Calculations on orthorhombic NiNb2O6 in Cmmm with PBEsol (remark: not the ground state) yield a formation energy of -2.27 eV per atom.
With LDA, we obtain for monoclinic V3SnO8 in P2 (remark: doubtful: it includes the strain energy of another functional's geometry) a formation energy of -2.56 eV per atom.
With HSE06, we obtain for trigonal Ti3Mo3C4 in P3m1 a formation energy of -0.31 eV per atom.
With LAK, we obtain for tetragonal W2CoPtNi2 in P4mm (remark: doubtful: it includes the strain energy of another functional's geometry) a formation energy of 0.13 eV per atom.
Calculations on triclinic Pt2NiPdS8 in P-1 with rVV10 yield a formation energy of -0.40 eV per atom.
Calculations on tetragonal K2CN2 in I4/mmm with PBEsol yield a formation energy of -0.49 eV per atom.
With PBEsol, we obtain for rhombohedral ZnAl4Sb4S in R3m a formation energy of -0.22 eV per atom.
Calculations on tetragonal Zr8In4Al3Ga in I4/mmm with LAK (remark: doubtful: it includes the strain energy of another functional's geometry) yield a formation energy of -0.44 eV per atom.